formula & symmetry & system & method & remark & result \\
\hline
ZnEt2 adsorbed on bare diamond(100), with symmetric dimers (2×1) & - & coverage 0.99 per nm², reacted: split into ZnC2H5 (on C) and C2H5 (on C), 1 Zn-C bond opened & rev-vdW-DF2//r2SCAN+rVV10 & the same calculation in r2SCAN+rVV10 missed its lab check; other products may be lower & adsorption energy with surface reaction, referenced to the gas-phase molecule (exothermic negative) -3.96 eV \\
amorphous Ga-Zn oxide (Ga:Zn = 1:1) & - & Ga atom (with a share of the trapped electrons; neighbours O at 1.87, 1.89 and 1.96 Å; nearest metal Zn at 2.37 Å; 2.72 Å from the defect) at an O vacancy holding one H (charge -1; as H on metal; the missing O was bonded to 1 Ga and 2 Zn; nearest metals Zn at 1.5 Å, Zn at 2.1 Å, Ga at 2.7 Å, Ga at 2.9 Å and Ga at 3.4 Å) & DFT-r2SCAN & a learned potential made the glass; metals trap two of the electrons & increase in s-electron count within the atomic sphere relative to the same atom without the defect 0.13 \\
(111) BaF2 & - & reaction BaCl* + F* + HCl(g) → BaCl2* + HF(g) at a top Ba atom (originally bonded to 7 F), cell area 1.48 nm² & r2SCAN+rVV10 & not checked against measurements & ligand uptake energy (negative = exothermic) -0.19 eV \\
AlNi & Pm-3m, #221 & cleavage fracture on a (110) plane decorated with Al_Ni substitutional defects, 2.16 Al per nm² (1 per 4 primitive surface cells), neutral cell, cut between atomic planes 2.02 Å apart, Ni and Al outermost on both faces & PBEsol on rescaled r2SCAN geometries & not checked against measurements & W_sep(with Al) − W_sep(pure) per Al atom for rigid cleavage -0.88 eV; peak cohesive stress in unrelaxed cleavage, approximated by the stress at r2SCAN's peak-stress opening 25.4 GPa; relative change in peak traction compared with the pure crystal, estimated at the r2SCAN peak opening -6.1 % \\